HgSe (mercury selenide) (space group R-3); mBJ; calculated E_g (mBJ): 1.94 eV; vs experiment: HgSe (F-43m): band gap = 0.0 eV (zero-gap material)
BaTiS3 (space group Cmc21); mBJ; calculated E_g (mBJ): 0.48 eV; vs experiment: BaTiS3 (hexagonal, P63cm): band gap = 0.3 eV (approximate value)
Ca3Cs2Ge8 (space group R-3); mBJ; calculated E_g (mBJ): 1.14 eV